Simulation summary

We ran HSE06 on r²SCAN+rVV10 geometries on 4 ML MoSe$_2$ with layer sequence (AbA)(BcB)(AbA)(BaB) (bottom-up stacking notation, uppercase anions) (remark: not checked against measurements) and found that its layer 1 contribution to the CBM (layers counted from the bottom) is 10 %, its layer 2 contribution to the CBM (layers counted from the bottom) is 26 %, its layer 3 contribution to the CBM (layers counted from the bottom) is 42 % and its layer 4 contribution to the CBM (layers counted from the bottom) is 22 %.

We ran HSE06 on r²SCAN+rVV10 geometries on a 4-monolayer MoS$_2$ film stacked AbA, CaC, BcB, CbC from bottom to top (bottom-up stacking notation, uppercase anions) (remark: not checked against measurements) and found that its layer 1 contribution to the CBM (layers counted from the bottom) is 0.00 %, its layer 2 contribution to the CBM (layers counted from the bottom) is 0.00 %, its layer 3 contribution to the CBM (layers counted from the bottom) is 100 % and its layer 4 contribution to the CBM (layers counted from the bottom) is 0.00 %.

When a 4-layer stack of BN in Ab Ca Ab Bc stacking (sites lettered from the bottom, anions in capitals) is calculated with rev-vdW-DF2 with spin-orbit coupling (remark: not checked against measurements), the layer 1 contribution to the CBM (layers counted from the bottom) is 5 %, the layer 2 contribution to the CBM (layers counted from the bottom) is 19 %, the layer 3 contribution to the CBM (layers counted from the bottom) is 39 % and the layer 4 contribution to the CBM (layers counted from the bottom) is 38 %.

We ran rev-vdW-DF2 with spin-orbit coupling on a 4-layer stack of InSe in AbbA CaaC BccB CbbC stacking (bottom-up stacking notation, uppercase anions) (remark: not checked against measurements) and found that its layer 1 contribution to the CBM (layers counted from the bottom) is 26 %, its layer 2 contribution to the CBM (layers counted from the bottom) is 28 %, its layer 3 contribution to the CBM (layers counted from the bottom) is 26 % and its layer 4 contribution to the CBM (layers counted from the bottom) is 21 %.